DFT results

compound	case	functional	remark	log10 of the barrier-crossing rate in s⁻¹ per vacant site from the gas phase at 100 °C and 1 Torr	log10 of the barrier-crossing rate in s⁻¹ per vacant site from the gas phase at 200 °C and 1 Torr	log10 of the barrier-crossing rate in s⁻¹ per vacant site from the gas phase at 300 °C and 1 Torr	log10 of the barrier-crossing rate in s⁻¹ per vacant site from the gas phase at 400 °C and 1 Torr	log10(kf/s⁻¹) at 100 °C starting from the adsorbed pre-reaction complex	log10(kf/s⁻¹) at 200 °C starting from the adsorbed pre-reaction complex
α-cristobalite SiO2(101) with 2.4 OSiMe3 and 2.4 OH per nm²	reaction O-H* + InMe3 → O-InMe2* + CH4 (first ligand exchange), 1.63 nm² supercell	transition-state theory on HSE06-D3(BJ)//r²SCAN+rVV10 with a ωB97M-V cluster correction	r2SCAN+rVV10 missed its lab check on barriers	-2.7	-2.3	-2.0	-1.8	1.8	4.0